| Compound | Symmetry | Case | Functional | Remark | Result |
|---|---|---|---|---|---|
| dissociation of adsorbed Ta(CH₃)Cl₂ into Ta(CH₃)Cl* and Cl* on Si-terminated TaSi₂(101̄2) | - | - | harmonic transition-state theory on RPBE//rev-vdW-DF2 | the surface itself rearranges | decadic logarithm of the forward rate coefficient in s⁻¹ at 200 °C 8.7; decadic logarithm of the forward rate coefficient in s⁻¹ at 300 °C 9.5; decadic logarithm of the forward rate coefficient in s⁻¹ at 400 °C 10.0 |
| formation of Hf(SiH₂Cl)Cl₃ from HfCl₄ and SiH₂ via gas-phase insertion | - | - | r2SCAN-D4//ωB97X-D3(BJ) | the same calculation in ωB97M-V missed its lab check on transition metals' reaction enthalpies; the bond is only partly broken in the product | ΔH_rxn at 298 K -141.6 kJ/mol |
| bare Si(100) showing the p(2×2) buckled-dimer structure | - | reaction MgCp2 → Mg(C5H5)* + C5H5* (dissociative adsorption), surface supercell of 1.18 nm² | r2SCAN+rVV10 | - | d(Mg-Si) of the new bond, product 2.55 Å; d(C-Si) of the new bond, product 1.94 Å |
| amorphous InGaZnO4 | - | Ga atom (bonded to 4 O at 1.82 to 1.86 Å), defect-free, quenched sample 3 | r2SCAN with semicore states | such values missed their lab check; a learned potential made the glass; the sign means little, as η is near 1 | ⁷¹Ga quadrupole coupling constant (C_Q) -14.9 MHz |
| hydroxylated (101̄0)-oriented wurtzite ZnO surface with 3.0 × 10¹⁴ terminal OH, 3.0 × 10¹⁴ bridging OH and 3.0 × 10¹⁴ H₂O per cm² | - | band of the antisymmetric O-H stretch of hydrogen-bonded OH2 bonded to Zn (4 modes per cell), simulation cell of 1.3 nm² | GGA-PBEsol | - | average length of the stretching bonds 1.029 Å |
| unsupported (110) nanosheet comprising 16 cationic layers of m-Hf₀.₅Zr₀.₅O₂ (P21/c) | - | bare, with alternating planes of hafnium and zirconium | r2SCAN+rVV10 | not checked against measurements | interlayer spacing between cation layers 7 and 8 (numbered from the surface with the higher vacuum level) 1.509 Å; interlayer spacing between cation layers 8 and 9 (numbered from the surface with the higher vacuum level) 2.113 Å; interlayer spacing between cation layers 9 and 10 (numbered from the surface with the higher vacuum level) 1.509 Å; interlayer spacing between cation layers 10 and 11 (numbered from the surface with the higher vacuum level) 2.117 Å; interlayer spacing between cation layers 11 and 12 (numbered from the surface with the higher vacuum level) 1.499 Å; interlayer spacing between cation layers 12 and 13 (numbered from the surface with the higher vacuum level) 2.143 Å |
| pristine Al(111) | - | Cl atom (bonded to Ti; one of 2 alike) of intact adsorbed TiCl4, coverage 0.91 × 10¹⁴ cm⁻² | r2SCAN ΔSCF on r2SCAN+rVV10 geometries | not checked against measurements | Cl 2p3/2 binding energy shift relative to Cl bonded to Ti in gas-phase TiCl₄ (work function of the adsorbate-free surface added) -3.99 eV; initial-state Cl 2p3/2 chemical shift referenced to Ti-bonded Cl in the free TiCl₄ molecule, after adding the surface's pre-adsorption work function -1.66 eV; Cl 2p3/2 core-level shift minus its initial-state part, both relative to Cl bonded to Ti in gas-phase TiCl₄ and with the adsorbate-free surface work function added -2.33 eV |
| the reaction SiH3F* → SiH3* + F* on Si-terminated NbSi2(10-12) | - | - | harmonic transition-state theory on RPBE//rev-vdW-DF2 | - | decadic logarithm of the forward rate coefficient in s⁻¹ at 200 °C 6.3; decadic logarithm of the forward rate coefficient in s⁻¹ at 300 °C 7.4; decadic logarithm of the forward rate coefficient in s⁻¹ at 400 °C 8.2; common logarithm of the rate constant of the back reaction in s⁻¹ per site, at 300 °C and unit coverages 6.9; reactive sticking coefficient at 300 °C (log10) -6.6 |
| zirconium monophosphide | Fm3̄m, #225 | - | r2SCAN + Boltzmann transport | this method missed its lab check; the mean free path is too short for Boltzmann transport to be reliable | electron-phonon resistivity ρe-ph at T = 295 K 27.7 uOhm cm; electron-phonon resistivity ρe-ph at T = 373 K 35.4 uOhm cm; electron-phonon resistivity ρe-ph at T = 673 K 62.9 uOhm cm |
| Mo(PF₃)₆ on the Si-precovered (15.7 atoms nm⁻²), Si-terminated tetragonal MoSi₂(112) surface | - | A = 1.65 nm² | RPBE//rev-vdW-DF2 | the same calculation in rev-vdW-DF2 missed its lab check on clean surfaces; the surface itself rearranges; the layer rearranges into a lower form than its reference; the search may have missed a lower arrangement of the layer; the layer is metastable | adsorption energy (negative values indicate binding) -0.24 eV; E_ads − E_ads(clean surface), positive if weaker -0.58 eV |
| the gas-phase dissociative ionization e⁻ + AlHCl2 → AlHCl + Cl⁺ + 2 e⁻ | - | - | CCSD(T)//ωB97X-D3(BJ) | not checked against measurements | 0 K thermochemical limit for the reaction 17.97 eV |
| bixbyite indium oxide | Ia3̄, #206 | Gd_{In} center, 24d site, 6-fold O coordination, mean distance 2.19 Å | r2SCAN with HSE06 band edges | a further charge may be stable | only stable charge state 0.00 e |
| Sr(NH₃)(H₂O)₈²⁺ (aq) | - | tricapped trigonal prismatic, singlet | B3LYP-D4/C-PCM with 12 explicit outer waters | - | mean strontium–ammonia bond length 2.724 Å; mean Sr–O(water) bond distance 2.740 Å; number of solute–outer water hydrogen bonds with the solute as donor 14; number of hydrogen bonds accepted from outer-sphere water molecules 5 |
| Sn_Rh defect 5.2 Å below the Rh(110) surface | - | - | BEEF-vdW on rescaled rev-vdW-DF2 geometries | the same calculation in rev-vdW-DF2 missed its lab check on pure metals; run without spin, though it may be magnetic | substitutional energy of Sn at the Rh site (reference states: crystalline α-Sn and Rh) -0.67 eV |
| Ga-Zn-O in the amorphous phase (Ga:Zn at. ratio 1:5) | - | Zn atom (bonded to 4 O; 3.42 Å from the defect) at an O vacancy holding two H (charge 0; as two H on metals; the missing O was bonded to 4 Zn; nearest metals Zn at 1.7 Å, Zn at 1.8 Å, Zn at 2.8 Å, Zn at 2.9 Å and Zn at 3.7 Å) | r²SCAN | not checked against measurements; a learned potential made the glass; with the core hole its sign may differ | initial-state contribution to the Zn 1s binding energy shift from the average over Zn atoms in the defect-free film -0.24 eV; initial-state ΔBE(Zn 1s) vs. the same atom without the defect -0.04 eV |
| interstitial H in amorphous In-Ga-Zn oxide (In:Ga:Zn = 5:1:3) | - | mean over samples | HISS + transition-state theory with r2SCAN prefactors | a learned potential made the glass; the activation energy is too high, to judge by measurements | base-10 logarithm of the defect diffusivity in cm²/s at 100 °C, Fermi energy at the conduction band edge, with trapping at charge -1 -21.2; base-10 logarithm of the defect diffusivity in cm²/s at 200 °C, Fermi energy at the conduction band edge, with trapping at charge -1 -16.8; base-10 logarithm of the defect diffusivity in cm²/s at 300 °C, Fermi energy at the conduction band edge, with trapping at charge -1 -14.0; base-10 logarithm of the defect diffusivity in cm²/s at 400 °C, Fermi energy at the conduction band edge, with trapping at charge -1 -12.1 |